First-principles data

GGA-PBEsol gives MgCdZnS3 [R3m] an elastic Debye temperature of 279.2 K. GGA-PBEsol predicts that Cs₂K₃NaH₄Cl₂ [C2, No. 5] has an elastic Debye temperature of 146.2 K. LDA gives Rb₂ZnCl₄ (rubidium tetrachlorozincate) [I4/mmm, No. 139] an elastic Debye temperature of 201.3 K. GGA-PBEsol gives Cs₃Ag₃Sb₂ [R-3m, No. 166] an elastic Debye temperature of 112.7 K. SG4 predicts that ordered Ba₀.₂₅Ca₀.₇₅Se [P4/mmm, No. 123] has an elastic Debye temperature of 283.1 K. GGA-PBEsol gives WNb2VC4 [Pmm2] an elastic Debye temperature of 592.9 K. GGA-PBEsol predicts that Ti₅Cr [P-1, No. 2] has an elastic Debye temperature of 381.6 K. PET-OMat-S (machine-learned potential) gives HgAs₂ [Pna2₁, No. 33] an elastic Debye temperature of 170.0 K. GGA-PBEsol predicts that Cs₂Ag₂ThS₄ [C2/m, No. 12] has an elastic Debye temperature of 200.4 K. GGA-PBEsol gives BeCuGaSe₃ [Cm, No. 8] an elastic Debye temperature of 320.6 K. GGA-PBEsol gives Cs₄Cd₂SnSi [Amm2, No. 38] an elastic Debye temperature of 105.4 K. HSE predicts that InB₃N₄ [P-4m2, No. 115] has an elastic Debye temperature of 1010 K. GGA-PBEsol predicts that MgCdZnTe3 [P63mc] has an elastic Debye temperature of 178.9 K. rev-vdW-DF2 predicts that HfPdIn2 [P4/mmm] has an elastic Debye temperature of 246.0 K. GGA-PBEsol gives LuZrPSe [R3m, No. 160] an elastic Debye temperature of 337.1 K. r²SCAN gives Zn₃SeTe₂ [Cc, No. 9] an elastic Debye temperature of 244.6 K.